Simulation summary

Q: What does r²SCAN+rVV10//rev-vdW-DF2 give for SiH2I adsorbed on Ru/Si-terminated CsCl-type RuSi(110) precovered with 5.1 I per nm² (0.97 nm² cell) (remark: the same calculation in rev-vdW-DF2 missed its lab check on clean surfaces)?
A: The ΔE_form with SiH4, HI and H2 gases as the energy reference is -1.49 eV and the adsorption energy difference from the bare surface (positive if weaker) is 0.93 eV.

Task: estimate the r²SCAN with a full core hole result for an O atom (neighbours Zn at 1.93 Å (which has 4 O), Zn at 1.94 Å (4 O), Zn at 1.95 Å (4 O), Zn at 1.97 Å (4 O)) in amorphous oxide of Ga and Zn in the atomic ratio 1:5 (undefected host, quenched structure no. 7, broadening width 1 eV, energies corrected to reproduce the experimental peak in ZnO) (remark: not checked against measurements; a learned potential made the glass).
Answer: O K-edge peak absorption cross section (single peak) 1.33 Mb

Q: What does optB88-vdW//rev-vdW-DF2 give for ZnF(ads) on Pt(111) (remark: the same calculation in rev-vdW-DF2 missed its lab check)?
A: The formation energy E_f with respect to solid zinc and gaseous HF and H2 is -1.33 eV.

Task: estimate the G0W0@ωB97X-D3(BJ)//ωB97X-D3(BJ) result for gaseous AsH(vinyl) (name: hydrido(vinyl)arsenic) (remark: not checked against measurements).
Answer: ionisation energy of occupied level 13, counted from the highest, degenerate levels grouped 24.6 eV

Task: estimate the HSE06 result for substitutional silver on the zinc site in sphalerite zinc(II) selenide (lowest-energy structure taken separately for each charge) (remark: not checked against measurements).
Answer: ΔV_rel (q = -1, EF = EV) 7.3 Å3, V_rel (q = -1, EF = CBM) -4.3 Å3, formation energy shift per percent of tensile biaxial (001) strain, q = -1, at EF = EV -24 meV/% and dE_f/dε (uniaxial stress ∥ [110], tensile ε > 0, q = -1, EF = E_VBM) -12 meV/%

Task: estimate the rev-vdW-DF2 result for SiCl4(ads) → SiCl3(ads) + Cl(ads) on tetragonal WSi2(112) (Si termination, Si precoverage 14.5 nm⁻²) (slab cell with a surface area of 1.24 nm²) (remark: the search may have missed a lower arrangement of the layer; the saddle is mainly another motion than the bond's breaking).
Answer: stretched Si-Cl bond length in the TS geometry (bond breaking) 2.13 Å, magnitude of the imaginary vibrational wavenumber at the saddle point, slab kept rigid 77 cm-1, q_Bader(ads) at the TS -0.24 e and E_ZPE(TS) − E_ZPE(IS) -0.02 eV

Task: estimate the RPBE//rev-vdW-DF2 result for the reaction TiCl4* → TiCl3* + Cl* on Al-terminated Al3Ti(110) precovered with 17.9 Ti per nm² (1.4 nm² cell) (remark: the surface itself rearranges; the program warned about an electronic state; it may split as it lands).
Answer: transition-state energy relative to the adsorbed reactant 0.01 eV

Task: estimate the r²SCAN+rVV10 result for a surface Ga atom (bonded to 3 N, and to Br of the adsorbate; 0.2 Å below the adsorbate-free surface's top heavy atom) beside intact adsorbed HBr on clean GaN(10-10) (surface concentration Γ = 1.01 nm⁻²) (remark: at best metastable, as a reacted form is lower).
Answer: minimum bond distance r_min(Ga–N) 1.83 Å, maximum Ga–N bond length 1.91 Å and Ga(surface)-Br(adsorbate) bond distance 2.71 Å

Task: estimate the r²SCAN ΔSCF result for a defect pair of substitutional tin on the gallium site and hydrogen at an interstitial site in beta-gallia (charge 0, on the Ga site with 6 O at 1.94 to 2.07 Å, atom: O with 2 Ga at 1.86 Å and 1 Sn at 2.03 Å, 2.0 Å from the defect) (remark: such values missed their lab check).
Answer: O 1s core-level shift relative to the same site in the perfect crystal 0.40 eV, O 1s binding energy minus its site-averaged value in the defect-free lattice 0.52 eV, initial-state component of the oxygen 1s XPS chemical shift, referenced to the same crystallographic site in the defect-free host 0.45 eV and final-state term of the O 1s CLS (referenced to the equivalent site in the defect-free bulk) -0.05 eV

Task: estimate the LDA result for rutile TiO2 with 1 In for Ti and 1 F for O in 16 formula units (lowest arrangement found, stress-free, space group Cm, the ideal rutile cell's axes a ≤ b) (remark: not checked against measurements).
Answer: a 4.574 Å, unit-cell dimension b 4.574 Å, c 2.941 Å, cell volume divided by the number of formula units 30.77 Å3 and largest deviation of α, β or γ from 90° 0.3 deg

Task: estimate the HSE06 + transition-state theory with a kT/h prefactor result for a dangling bond of O3≡Si• type near the Si(110)/SiO2 interface (4.3 Å into the amorphous SiO2 from interface 2, total charge 0, reaction: Si-H + H′2 → Si-H′ + HH′) (remark: one path at one site in one model; a doubtful saddle; an unconfirmed saddle; this method missed its lab check).
Answer: log10 of the ZPE-corrected forward rate constant in s⁻¹ at 125 °C -18.4, log10 of the ZPE-corrected forward rate constant in s⁻¹ at 400 °C -5.4, log10 of the backward rate constant in s⁻¹, including ZPE correction, at 125 °C -19.7 and log10 of the backward rate constant in s⁻¹, including ZPE correction, at 400 °C -6.1

Task: estimate the r²SCAN on HSE06 geometries result for F on O's site next to Sc on Hf's site in monoclinic HfO2 (P21/c) (charge +1, spin 1/2, on the O site with 3 Hf at a mean 2.08 Å, about C1 symmetry, nucleus: F with 2 Hf at 2.15 to 2.27 Å and 1 Sc at 2.19 Å, part of the defect, 2.78 Å from the atom with the most spin) (remark: in a test radical the isotropic part was over 25% off the all-electron value).
Answer: isotropic ¹⁹F hyperfine coupling constant 9.57 MHz and axial component b of the fluorine-19 hyperfine interaction (A∥ = a_iso + 2b) 14.2 MHz

Task: estimate the HSE06 (relaxed in HSE06) result for interstitial O in amorphous In-Ga oxide (In:Ga = 1:1) (at a site where it rests at charge 0 as a peroxide ion, with O bonded to Ga at 1.91 Å, In at 2.38 Å, and O bonded to In at 2.12 Å, In at 2.13 Å) (remark: a learned potential made the glass; not checked against measurements, and a related check on crystals missed; the RPA puts such levels lower in energy; one site in one model).
Answer: transition level ε(0/2−) measured down from the CBM 0.73 eV

Task: estimate the r²SCAN result for ZrO2 (polar orthorhombic Pca2₁) doped with Be on 3.12% of the cation sublattice and charge-balanced by vacancies on 1.56% of O sites ((111) film with εxx = εyy = 0% in the film plane, one Zr31BeO63 SQS supercell, homogeneous reversal, former spacer layers carrying the polarization afterwards and former polar layers acting as spacers) (remark: not checked against measurements).
Answer: ferroelectric switching barrier 25.3 meV per formula unit, E_reversed − E_initial (dopants fixed in place) -5.4 meV per formula unit and spontaneous polarization Ps (half the switched charge along c) 44.7 μC/cm²

Q: What does DLPNO-CCSD(T)/CBS//B3LYP-D4 plus ωB97M-V/SMD solvation give for the aqueous cleavage of the Si-Si bond of SiF3-SiH2PH2 (a cluster model of phosphorus-doped silicon) by HF (3 further explicit waters, etchant at 1 mol/L, associative path) (remark: this method missed its lab check; the change with temperature is unreliable)?
A: The log10 of the per-bond transition state theory rate in s⁻¹ at 80 °C in 1 M etchant is -6.5.

Task: estimate the r²SCAN result for wz-CdSe (P6_3mc) with 2.78% Cl substitution on the Se sublattice, 4.9×10²⁰ cm⁻³ (periodically repeated neutral impurities, r2SCAN+rVV10 lattice of the pure host) (remark: not checked against measurements).
Answer: mean linear strain ε_lin if the fixed-cell constraint were released 0.181 %, strain along the c axis if the cell were allowed to relax 0.245 %, in-plane lattice strain (⊥ c) on relaxing the cell 0.149 %, dopant lattice expansion coefficient β = (Δa/a)/N 3.71 Å3 and theoretical lattice-strain component of ΔEg upon doping -0.015 eV